DFT results

orthorhombic LuOBr (Pmmn) / rev-vdW-DF2 / directional harmonic mean hole mass ⟨1/mh*⟩⁻¹ 1.651 m0
IrCuAl2 (Cmme), -0.8% uniaxial strain along [010] / DFT-HSE06 / D(E) averaged from about 0.2 eV below to about 0.2 eV above EF 0.051 states/eV per atom / ΔE vs. the undeformed cell 0.856 meV per atom / σ_uniaxial (tensile > 0) -2.561 GPa
tetragonal V₄BaO₆ (P4/mmm), lattice fixed to that of BaNb₄O₆ / DFT-r2SCAN (remark: doubtful) / R at 589 nm 31.50 % / optical constant n at 589 nm 2.606 / extinction coefficient κ (λ = 589 nm) 1.488 / optical constant n at 193 nm 1.949 / extinction coefficient κ (λ = 193 nm) 1.117
TiMoGe2Si2 (F222) / DFT-PBEsol / heat of formation -0.45 eV/atom
monoclinic C₁₀H₂₄P₂O₄ (C2/m) / RS-DDH / calculated band-gap energy 6.80 eV
CoPtAl2 (P1) / SevenNet-l3i5 (machine-learned potential) / volume per atom 13.4 A^3/atom
cubic Kr (Fm3̄m), at 6 GPa / DFT (LDA) / directional harmonic mean hole mass ⟨1/mh*⟩⁻¹ 0.866 m0
HfZr2VTe8 (P2/m) / r2SCAN+rVV10 / heat of formation -0.87 eV/atom
cubic AuRh₇ (Fm3̄m) / DFT (LDA) / bulk modulus B0 299 GPa
monoclinic Al₄GaIn₃SbAs₇ (Pm), +3.6% biaxial strain parallel to (100) / PET-OMat-S (machine-learned potential) / volume per atom 27.7 A^3/atom
orthorhombic Sc₄SiGeS₂ (Cmmm) / DFT-r2SCAN / D(E) averaged from about 0.2 eV below to about 0.2 eV above EF 0.198 states/eV per atom
orthorhombic SnCdZn₅O₈ (Immm) / DFT-r2SCAN / heat of formation -1.51 eV/atom
tetragonal Ti₂La₂O₅Se₂ (I4/mmm) / DFT-r2SCAN / electron effective mass m* 0.91 m0
monoclinic PbGeAs₂O₈ (C2/m) / LC-ωPBE / calculated band-gap energy 10.11 eV
rhombohedral CuLaSe₃ (R3̄c) / DFT-r2SCAN / density ρ 6.481 g/cm³ / average distance from each atom to its closest neighbor 2.627 angstrom / lattice parameter a 7.364 angstrom / unit-cell edge length c 14.38 angstrom / mean distance d_avg of the 2 nearest atoms from the Se site 2.528 angstrom
tetragonal GaNi₂Co (P4/mmm), -2% biaxial strain parallel to (001) / DFT-HSE06 / volume per atom 11.5 A^3/atom